Task: estimate the PBEsol, harmonic result for HfAuGa (space group P-6m2) (element: Au).
Answer: DFT-PBEsol per-axis ⟨u²⟩^(1/2) of Au at T = 298 K 0.075 Å

Q: What does PBEsol, harmonic give for GaAuTi (space group F-43m) (element: Au)?
A: The DFT-PBEsol per-axis ⟨u²⟩^(1/2) of Au at T = 298 K is 0.072 Å.

Q: What does PBEsol, harmonic give for HfPdAu2 (space group Pmn21) (element: Au)?
A: The DFT-PBEsol per-axis ⟨u²⟩^(1/2) of Au at T = 298 K is 0.071 Å.